Calculated properties

* RbTl2SbF6 (space group Fm-3m): r²SCAN+rVV10 mean atomic volume 21.3 A^3/atom
* Lu3Ca2P4 (space group No. 166): r²SCAN+rVV10 mean atomic volume 24.7 A^3/atom
* Cd2SiS4 (space group No. 111): DFT (r2SCAN) mean atomic volume 24.0 A^3/atom
* LuCsS2 (space group No. 194): hybrid DFT (HSE06) mean atomic volume 28.0 A^3/atom
* MnPbF6 (space group No. 148): r²SCAN+U mean atomic volume 15.4 A^3/atom
* LaIn7 (space group P4/mmm): DFT (r2SCAN) mean atomic volume 26.7 A^3/atom
* Dion–Jacobson layered perovskite Ta3Ba2CsO10: DFT (PBE) mean atomic volume 16.1 A^3/atom
* Zn2Mn3 (space group No. 139): DFT (r2SCAN) mean atomic volume 14.3 A^3/atom
* Ti3Rh (space group P4/mmm): DFT (PBE) mean atomic volume 15.9 A^3/atom
* VKOF3 (space group No. 36): DFT (r2SCAN) mean atomic volume 14.6 A^3/atom
* NbSBr (space group No. 11): r²SCAN+rVV10 mean atomic volume 22.1 A^3/atom
* LiCu3HfS4 (space group P-43m): DFT (r2SCAN) mean atomic volume 19.3 A^3/atom
* K2BaSnI6 (space group R3): DFT (r2SCAN) mean atomic volume 49.5 A^3/atom
* NbSiO4 (space group No. 141): DFT (r2SCAN) mean atomic volume 10.7 A^3/atom
* TiKS2 (space group No. 166): r²SCAN+rVV10 mean atomic volume 20.6 A^3/atom
* WK4O4Te (space group No. 156): r²SCAN+rVV10 mean atomic volume 24.6 A^3/atom
* BeMn2B2 (space group No. 127): DFT (r2SCAN) mean atomic volume 7.7 A^3/atom
* FeZnO3 (space group No. 2): DFT (r2SCAN) mean atomic volume 10.0 A^3/atom
* Lu5NaC2O4 (space group No. 12): DFT (r2SCAN) mean atomic volume 13.6 A^3/atom
* Al3PdMg2La4 (space group No. 71): DFT (r2SCAN) mean atomic volume 27.7 A^3/atom
* LiFeO2 (space group C2/m): r²SCAN+U mean atomic volume 9.0 A^3/atom
* manganic phosphate (space group No. 63): DFT (r2SCAN) mean atomic volume 10.8 A^3/atom
* MgCu4Sn-type Ni4MgLa: DFT (r2SCAN) mean atomic volume 14.8 A^3/atom
* GaCsO2 (space group No. 122): DFT (PBEsol) mean atomic volume 17.4 A^3/atom